Simulation summary

gas-phase abstraction reaction between Rh(EtCp)(CO)2 and CH₃ yielding Rh(cyclo[C(CH₂CH₂)CHCHCHCH])(CO)₂ plus CH₄ by ωB97X-D3(BJ) -> entropy of the doublet transition state relative to the separated reactants at 298 K and 1 bar -143.6 J/(mol K), zero-point energy correction to the activation enthalpy from separated reactants (doublet pathway) -3.2 kJ/mol
Zn(C₂H₅)₂ + (CH₃)₃CNH₂ → Zn((CH₃)₃CNH)(C₂H₅) + C₂H₆ (protonolysis, gas phase) by ωB97X-D3(BJ) -> entropy of activation at 298 K with respect to the free reactants (singlet channel, 1 bar standard state) -173.3 J/(mol K), vibrational zero-point component of Δ‡H on the singlet PES referenced to the separated reactants -10.6 kJ/mol
gas-phase protolysis Ru(CH2CHCH2)2(cod) + HCOOH → Ru(CH2CHCH2)(HCOO)(cod) + CH3CHCH2, cod: 1,5-cyclooctadiene by ωB97X-D3(BJ) -> entropy of activation at 298 K with respect to the free reactants (singlet channel, 1 bar standard state) -166.9 J/(mol K), vibrational zero-point component of Δ‡H on the singlet PES referenced to the separated reactants -9.1 kJ/mol
protonolysis reaction SiHCl₃(g) + PH₃(g) → PH₂SiCl₃(g) + H₂(g) by ωB97X-D3(BJ) -> entropy of activation at 298 K with respect to the free reactants (singlet channel, 1 bar standard state) -145.3 J/(mol K), vibrational zero-point component of Δ‡H on the singlet PES referenced to the separated reactants -3.3 kJ/mol
protonolysis reaction NbF₂I₃(g) + HI(g) → NbFI₄(g) + HF(g) by ωB97X-D3(BJ) -> entropy of activation at 298 K with respect to the free reactants (singlet channel, 1 bar standard state) -144.3 J/(mol K), vibrational zero-point component of Δ‡H on the singlet PES referenced to the separated reactants -0.5 kJ/mol
gas-phase reaction Sc(OMe)3 + H2O → Sc(OH)(OMe)2 + MeOH by PBE0-D3(BJ) (remark: not checked against measurements; the saddle lies below the separated products; the reactants first form a complex; the barrier from the reactants' complex may be much higher) -> activation entropy at 298 K and 1 bar for a single step, relative to separated reactants -148 J/(mol K)
protonolysis reaction TaH₂Br₃(g) + H₂(g) → TaH₃Br₂(g) + HBr(g) by ωB97X-D3(BJ) -> entropy of activation at 298 K with respect to the free reactants (singlet channel, 1 bar standard state) -103.5 J/(mol K), vibrational zero-point component of Δ‡H on the singlet PES referenced to the separated reactants 6.9 kJ/mol
gas-phase protolysis WH2Cp2 + (CH3)2NNH2 → WH(CH3N(CH3)NH)Cp2 + H2 by ωB97X-D3(BJ) -> entropy of activation at 298 K with respect to the free reactants (singlet channel, 1 bar standard state) -174.6 J/(mol K), vibrational zero-point component of Δ‡H on the singlet PES referenced to the separated reactants -5.7 kJ/mol
the gas-phase protolysis Ga(C2H5)3 + CH3C(O)OH → Ga(CH3C(O)O)(C2H5)2 + C2H6 by ωB97X-D3(BJ) -> entropy of activation at 298 K with respect to the free reactants (singlet channel, 1 bar standard state) -190.3 J/(mol K), vibrational zero-point component of Δ‡H on the singlet PES referenced to the separated reactants -3.0 kJ/mol
homogeneous gas reaction in which RhCl(CO) oxidatively adds PH₃ to afford RhH(PH₂)Cl(CO) by ωB97X-D3(BJ) -> entropy of activation at 298 K with respect to the free reactants (singlet channel, 1 bar standard state) -147.9 J/(mol K), vibrational zero-point component of Δ‡H on the singlet PES referenced to the separated reactants 6.3 kJ/mol
the gas-phase ligand exchange Ni(tmeda)Cl2 + SiH2I2 → Ni(tmeda)ClI + SiH2ClI, tmeda: tetramethylethylenediamine by ωB97X-D3(BJ) -> triplet-path activation entropy from the free reactants (298 K, 1 bar) -203.6 J/(mol K), ZPE(TS) − ZPE(separated reactants) for the triplet channel 4.6 kJ/mol
reaction Ti(CH₃)Cl₃(g) + SiH₃N(CH₃)₂(g) → Ti(N(CH₃)₂)Cl₃(g) + SiH₃CH₃(g) (ligand exchange) by ωB97X-D3(BJ) -> entropy of activation at 298 K with respect to the free reactants (singlet channel, 1 bar standard state) -226.1 J/(mol K), vibrational zero-point component of Δ‡H on the singlet PES referenced to the separated reactants 15.9 kJ/mol
gas-phase reaction Y(OMe)3 → YH(OMe)2 + HCHO by PBE0-D3(BJ) (remark: not checked against measurements; the saddle lies below the separated products) -> molar entropy of activation for one step at 298 K and 1 bar -2 J/(mol K)
protonolysis reaction Ta(OH)₂Cl₃(g) + H₂O(g) → Ta(OH)₃Cl₂(g) + HCl(g) by ωB97X-D3(BJ) -> entropy of activation at 298 K with respect to the free reactants (singlet channel, 1 bar standard state) -155.3 J/(mol K), vibrational zero-point component of Δ‡H on the singlet PES referenced to the separated reactants -2.8 kJ/mol
the gas-phase abstraction Si(CH3)3(N(CH3)2) + NH2 → Si(CH2)(CH3)2(N(CH3)2) + NH3 by ωB97X-D3(BJ) -> entropy of the doublet transition state relative to the separated reactants at 298 K and 1 bar -141.1 J/(mol K), zero-point energy correction to the activation enthalpy from separated reactants (doublet pathway) -2.0 kJ/mol
gas-phase abstraction Al(CH₃CH(CH₃)O)(CH₃)₂ + H -> Al(CH₃C(CH₃)O)(CH₃)₂ + H₂ by ωB97X-D3(BJ) -> entropy of the doublet transition state relative to the separated reactants at 298 K and 1 bar -112.1 J/(mol K), zero-point energy correction to the activation enthalpy from separated reactants (doublet pathway) -0.9 kJ/mol
gas-phase protolysis Cu(dmap)2 + CH3OH → Cu(CH3O)(dmap) + Hdmap, Hdmap: 1-dimethylamino-2-propanol, dmap: 1-dimethylamino-2-propoxide by ωB97X-D3(BJ) -> entropy of the doublet transition state relative to the separated reactants at 298 K and 1 bar -176.8 J/(mol K), zero-point energy correction to the activation enthalpy from separated reactants (doublet pathway) -1.2 kJ/mol
gas-phase oxygen transfer Rh(C2H4)2(acac) + N2O → RhO(C2H4)2(acac) + N2, acac: acetylacetonate by ωB97X-D3(BJ) -> triplet-path activation entropy from the free reactants (298 K, 1 bar) -123.4 J/(mol K), ZPE(TS) − ZPE(separated reactants) for the triplet channel -7.9 kJ/mol
gas-phase protolysis Si(CH3)3(N(CH3)2) + CH3SH → Si(CH3)2(N(CH3)2)(SCH3) + CH4 by ωB97X-D3(BJ) -> entropy of activation at 298 K with respect to the free reactants (singlet channel, 1 bar standard state) -188.6 J/(mol K), vibrational zero-point component of Δ‡H on the singlet PES referenced to the separated reactants 3.8 kJ/mol
gas-phase silyl group transfer between Ta(CH₃O)₅ and SiH₄ producing Ta(CH₃O)₄(SiH₃) and CH₃OH by ωB97X-D3(BJ) -> entropy of activation at 298 K with respect to the free reactants (singlet channel, 1 bar standard state) -150.8 J/(mol K), vibrational zero-point component of Δ‡H on the singlet PES referenced to the separated reactants 0.3 kJ/mol
protonolysis reaction BF₂CH₃(g) + HF(g) → BF₃(g) + CH₄(g) by ωB97X-D3(BJ) -> entropy of activation at 298 K with respect to the free reactants (singlet channel, 1 bar standard state) -157.1 J/(mol K), vibrational zero-point component of Δ‡H on the singlet PES referenced to the separated reactants -0.8 kJ/mol
HfF₄ + CH₃C(O)OH → Hf(CH₃C(O)O)F₃ + HF (protonolysis, gas phase) by ωB97X-D3(BJ) -> entropy of activation at 298 K with respect to the free reactants (singlet channel, 1 bar standard state) -161.2 J/(mol K), vibrational zero-point component of Δ‡H on the singlet PES referenced to the separated reactants -2.1 kJ/mol
gas-phase abstraction Sc(Me-amd)Cp2 + H → Sc(CH3NC(CH3)NCH2)Cp2 + H2, Me-amd: N,N'-dimethylacetamidinate by ωB97X-D3(BJ) -> entropy of the doublet transition state relative to the separated reactants at 298 K and 1 bar -109.8 J/(mol K), zero-point energy correction to the activation enthalpy from separated reactants (doublet pathway) -4.1 kJ/mol
protonolysis reaction W(CH₃)₅F(g) + HF(g) → W(CH₃)₄F₂(g) + CH₄(g) by ωB97X-D3(BJ) -> entropy of activation at 298 K with respect to the free reactants (singlet channel, 1 bar standard state) -168.8 J/(mol K), vibrational zero-point component of Δ‡H on the singlet PES referenced to the separated reactants 5.1 kJ/mol
the gas-phase abstraction Ru(CH2CHCHCH2)(PhEt) + Br → Ru(cyclo[C(CHCH3)CHCHCHCHCH])(CH2CHCHCH2) + HBr, PhEt: ethylbenzene by ωB97X-D3(BJ) -> entropy of the doublet transition state relative to the separated reactants at 298 K and 1 bar -122.0 J/(mol K), zero-point energy correction to the activation enthalpy from separated reactants (doublet pathway) -18.9 kJ/mol
protonolysis reaction WCl₅(g) + PH₃(g) → W(PH₂)Cl₄(g) + HCl(g) by ωB97X-D3(BJ) -> entropy of the doublet transition state relative to the separated reactants at 298 K and 1 bar -150.2 J/(mol K), zero-point energy correction to the activation enthalpy from separated reactants (doublet pathway) -0.7 kJ/mol
vapor-phase ligand metathesis of WOF₄ with GeH₄ giving WH(O)F₃ and GeH₃F by ωB97X-D3(BJ) -> entropy of activation at 298 K with respect to the free reactants (singlet channel, 1 bar standard state) -140.3 J/(mol K), vibrational zero-point component of Δ‡H on the singlet PES referenced to the separated reactants 6.6 kJ/mol
Nb(N(CH₃)₂)5(g) + CH₃(g) → Nb(CH₃NCH₂)(N(CH₃)₂)4(g) + CH₄(g) by ωB97X-D3(BJ) -> entropy of the doublet transition state relative to the separated reactants at 298 K and 1 bar -131.9 J/(mol K), zero-point energy correction to the activation enthalpy from separated reactants (doublet pathway) -2.2 kJ/mol
gas-phase protolysis MoH2(EtCp)2 + N2H4 → MoH(NH2NH)(EtCp)2 + H2 by ωB97X-D3(BJ) -> entropy of activation at 298 K with respect to the free reactants (singlet channel, 1 bar standard state) -178.7 J/(mol K), vibrational zero-point component of Δ‡H on the singlet PES referenced to the separated reactants -3.8 kJ/mol
gas-phase protolysis MgCp2 + HCOOH → Mg(HCOO)Cp + CpH by ωB97X-D3(BJ) -> entropy of activation at 298 K with respect to the free reactants (singlet channel, 1 bar standard state) -158.4 J/(mol K), vibrational zero-point component of Δ‡H on the singlet PES referenced to the separated reactants -10.6 kJ/mol
gas-phase reaction MoCl5 + Si(OH)(NH2)3 → Mo(OSi(NH2)3)Cl4 + HCl, second reactant: a molecular model of a silanol on nitride; surface modeled: silicon nitride by ωB97X-D3(BJ) (remark: another of the model's groups binds in the highest saddle, which may lie too low) -> entropy of the doublet transition state relative to the separated reactants at 298 K and 1 bar -211.8 J/(mol K), zero-point energy correction to the activation enthalpy from separated reactants (doublet pathway) -3.5 kJ/mol
the gas-phase reaction GaCl2(NHtBu) → GaCl2(NH2) + Me2C=CH2 by PBE0-D3(BJ) (remark: not checked against measurements) -> molar entropy of activation for one step at 298 K and 1 bar 11 J/(mol K)